Simulation summary

gaseous ScCl2(OtBu)⁺, doublet, cation of: (tert-butoxo)dichloroscandium by ωB97X-D3(BJ) → Hirshfeld charge of the scandium atom 0.83 e, charge on each chlorine atom by Hirshfeld partitioning -0.16 e, net Hirshfeld charge on the OtBu ligand 0.49 e, Hirshfeld spin population ρ_spin(Sc) 0.01, Hirshfeld atomic spin population of each Cl 0.01, tert-butoxo ligand spin population (Hirshfeld analysis) 0.96